According to LAK, BaPtIrGe2 (barium platinum iridium germanide) (I-4m2) has a calculated bandgap of 0.0 eV.
According to PBEsol+DMFT, CrNbZn4 (F-43m) has a calculated bandgap of 0.0 eV.
According to TPSS, SiSn (P63mc) has a calculated bandgap of 0.2 eV.
At the PBEsol level, InGa5AsSb5 (P3m1) shows a calculated bandgap of 0.0 eV.
At the HISS level, MgCu2-type HfMo2 shows a calculated bandgap of 0.0 eV. Experimentally, HfMo2 (hP24 (Ni2Mn type), P63/mmc) has a band gap of 0 eV (a metal, no gap).
At the evGW0@r2SCAN level, C7H4BrNO (P21) (pressure: 1 GPa) shows a calculated bandgap of 5.2 eV.
At the SCAN0 level, Au2C2N2SeS (Pm) shows a calculated bandgap of 3.7 eV.
At the r2SCAN level, MnAlPb (P4/nmm) (on the lattice of MnAlGe) shows a calculated bandgap of 0.0 eV.